Formula, Symmetry, System, Theory, Remark, Result
BaSn2O3, "C2/c, monoclinic", "S(O) center (site 2 of 2), 1/18 substitution", HISS, -, calculated largest energy gap near the Fermi level 1.880 eV; calculated electronic gap between occupied and empty levels 1.880 eV
Mo3IrPtAl3, "P3, trigonal", -, HSE, -, density of states within about 0.4 eV of the Fermi energy 0.526 states/eV per atom
Hg4Pd5, "I4/mmm, tetragonal", -, OFR2, -, density of states within about 0.4 eV of the Fermi energy 0.466 states/eV per atom
Mg2Zn3S2O3, "P1, triclinic", -, r2SCANh, -, "E_mix (ref. Mg2Zn3O5 and Mg2Zn3S5, both C2) 65.57 meV per atom"
Ta2Nb7, C2/m, "(010) surface, 9.3 Å film", HSE, doubtful, density of states within about 0.2 eV of the Fermi energy 1.121 states/eV per atom
InGa6As7, "Cm, monoclinic", "Te(As) center (site 5 of 7), 1/21 substitution", r2SCAN+SOC, doubtful: it includes the strain energy of another functional's geometry, substitution energy 0.9 eV
Sr3Ag9In2, "C2/m, monoclinic", "Ba(Sr) center (18-fold site), 1/6 substitution", HSE, -, substitution energy -0.2 eV
In2Al2Se3Te, Pm, -, r2SCAN+D3(BJ), -, average distance between Al and its 4 nearest neighbours 2.517 Å